When the band of the Si-O stretch of O bonded to Hf and Si (mixed with the Hf-O stretch of O bonded to Hf and Si; one mode per cell) at the reacting site before the step Hf-O-H* + SiH(NMe2)3 → Hf-O-SiH(NMe2)2* + HNMe2 (earlier: HfCl4 binds at O-H and loses Cl as HCl, then H2O replaces the grafted group's Cl with OH, releasing HCl (three times)) on α-cristobalite SiO₂(101) surface with 4.9 single silanol groups per nm² (1.6 nm² supercell) is calculated with DFT-PBEsol, the average length of the bonds undergoing the stretching vibration is 1.619 angstrom.